With DFT-r2SCAN, we obtain for an O atom (of a hydroxyl; neighbours In at 2.15 Å (which has 5 O), In at 2.17 Å (5 O); H at 0.974 Å; 0.97 Å from the defect) at interstitial H (charge -1; as a hydroxyl; nearest metals In at 2.6 Å, In at 2.7 Å, In at 2.9 Å, In at 3.2 Å and In at 3.2 Å) in glassy In2O3 (remark: not checked against measurements; a learned potential made the glass; metals trap two of the electrons, and in HSE06 such forms are almost never as stable as charge +1; includes a lasting rearrangement of the glass; without the cell's charged background, about 0.2 eV higher per unit of positive charge; with the core hole its sign may differ) an initial-state oxygen 1s core-electron binding energy minus its mean value in the film without defects of 0.38 eV and an initial-state O 1s core-level shift (CLS) from the same atom's binding energy in the pristine structure of 0.01 eV.